DFT results

PtPd4Se8 (space group R-3m) by r2SCAN => DOS within ~0.4 eV of E_F 0.383 states/eV per atom
Hf7Nb12Mo2W7C21 (space group P1), close dopant pair by HSE06 => DOS within ~0.4 eV of E_F 0.196 states/eV per atom
CuAl2O4 spinel, iron-for-copper substitution, substitution level 1/4 by PBEsol (remark: doubtful) => DOS within ~0.4 eV of E_F 0.438 states/eV per atom, spin polarization near the Fermi level -71.67 %, net magnetic moment of the simulation cell (spin only) 7 Bohr magnetons
A15 Mo3Ge (space group Pm-3n), Cu substituting for Ge, 1 in 8 by HISS => DOS within ~0.4 eV of E_F 0.371 states/eV per atom
Ir6CoGa5 (space group Immm), neutral missing iridium atom (8-fold site), 24-atom simulation cell by r2SCAN => DOS within ~0.4 eV of E_F 0.307 states/eV per atom, spin polarization near the Fermi level -13.38 %, net magnetic moment of the simulation cell (spin only) 4.75 Bohr magnetons, largest on-site spin moment 2.048 Bohr magnetons
A15 Nb3Au, vanadium-for-niobium substitution, substitution level 1/24 by r2SCAN => DOS within ~0.4 eV of E_F 1.084 states/eV per atom, spin polarization near the Fermi level 5.55 %, net magnetic moment of the simulation cell (spin only) 6.212 Bohr magnetons, largest on-site spin moment 1.548 Bohr magnetons
BaSr2Cu (space group R3m), neutral missing strontium atom (site 2 of 2), 28-atom simulation cell by r2SCAN => DOS within ~0.4 eV of E_F 1.013 states/eV per atom
La2AlInO2 (space group P4mm) by r2SCAN => DOS within ~0.4 eV of E_F 0.422 states/eV per atom, mixing energy relative to LaInO and LaAlO in the P4/nmm structure 4.451 meV/atom